First-principles data

- Ga2AlSb3 (Cm, #8), Cm ordering: AM05 (remark: doubtful: it includes the strain energy of another functional's geometry) energy relative to the Cc order -0.288 meV/atom
- AlGa2N3 (Cm, #8): revPBE+D3(BJ) (remark: doubtful: it includes the strain energy of another functional's geometry) energy relative to the Cc order 3.539 meV/atom